Simulation summary

surface reaction cyclo[C(CH2CH3)CH2CH2CH2CH2](ads) → cyclo[C(CH2CH3)CH2CH2CH2CH](ads) + H(ads) on Rh(100) by r²SCAN+rVV10//rev-vdW-DF2 (remark: not checked against measurements) → reaction energy relative to isolated adsorbed species, without coadsorbate interactions -0.73 eV